First-principles data

Q: What does optB88-vdW//rev-vdW-DF2 give for the reaction CHCHCHCHCCHC* + O* → CCHCHCHCCHC* + OH* on Rh(111) (remark: the same calculation in rev-vdW-DF2 missed its lab check)?
A: The activation barrier from the separately adsorbed reactants is 1.49 eV.

Task: estimate the r2SCAN+rVV10//rev-vdW-DF2 result for the surface reaction CH₂CHCHCH₂* + O* ⟶ CH₂CHCHCH* + OH* on the Ru(101̄1) slab (remark: the same calculation in rev-vdW-DF2 missed its lab check).
Answer: activation barrier from the separately adsorbed reactants 1.45 eV

Q: What does RPBE//rev-vdW-DF2 give for the reaction MoCl* + H* → Mo* + HCl* on Mo/Si-terminated tetragonal MoSi2(110) (remark: a lower minimum lies just before the saddle)?
A: The activation barrier from the separately adsorbed reactants is 2.07 eV.

Q: What does rev-vdW-DF2 give for the elementary step TiBr₂* + H* ⟶ TiBr* + HBr* on Al-terminated γ-phase TiAl(110) (remark: this method missed its lab check)?
A: The activation barrier from the separately adsorbed reactants is 2.48 eV.

Task: estimate the rev-vdW-DF2 result for the Langmuir–Hinshelwood step MoO₂Cl₂* + SiH₃* → MoO₂Cl* + SiH₃Cl* on Mo(111) (remark: this method missed its lab check; only an estimate, as no saddle converged).
Answer: activation barrier from the separately adsorbed reactants 2.80 eV

Task: estimate the RPBE//rev-vdW-DF2 result for the surface step NH₃* + I* ⟶ NH₂* + HI* on Al₃Ti(110) terminated by Al (remark: a lower minimum lies just before the saddle).
Answer: activation barrier from the separately adsorbed reactants 1.53 eV

Task: estimate the r2SCAN+rVV10//rev-vdW-DF2 result for the surface reaction IrCl(CO)₃* + Al* ⟶ Ir(CO)₃* + AlCl* on the Ir(111) slab (remark: the same calculation in rev-vdW-DF2 missed its lab check).
Answer: activation barrier from the separately adsorbed reactants 0.22 eV

Q: What does r2SCAN+rVV10//rev-vdW-DF2 give for the surface reaction CH₃C(N)CHO* + O* ⟶ CH₃C(N)CO* + OH* on the Cu(111) slab (remark: the same calculation in rev-vdW-DF2 missed its lab check)?
A: The activation barrier from the separately adsorbed reactants is 1.34 eV.

Q: What does r2SCAN+rVV10//rev-vdW-DF2 give for the surface reaction H₂O* + Cl* ⟶ HCl* + OH* on the W(110) slab (remark: the same calculation in rev-vdW-DF2 missed its lab check)?
A: The activation barrier from the separately adsorbed reactants is 1.66 eV.

Q: What does rev-vdW-DF2 give for the Langmuir–Hinshelwood reaction of Ta(NH)F* with H* yielding Ta(NH)* and HF* on N-terminated epsilon-TaN(101̄1) (remark: this method missed its lab check; a reactant or product has no intact minimum)?
A: The activation barrier from the separately adsorbed reactants is 3.74 eV.

Q: What does r2SCAN+rVV10//rev-vdW-DF2 give for the reaction Sc(acac)* + H* → Sc* + Hacac* on Al/Sc-terminated Al3Sc(111) (Hacac: acetylacetone (enol), acac: acetylacetonate) (remark: the same calculation in rev-vdW-DF2 missed its lab check; the saddle is only one stage's, and another may be higher; the barrier may be too low, as DFT didn't follow the whole path; DFT didn't follow the whole path)?
A: The activation barrier from the separately adsorbed reactants is 3.90 eV.

Q: What does rev-vdW-DF2 give for the reaction CoCl2* + BH2* → CoCl* + BH2Cl* on Co(0001) (remark: this method missed its lab check; the saddle is only one stage's, and another may be higher; DFT didn't follow the whole path)?
A: The activation barrier from the separately adsorbed reactants is 0.52 eV.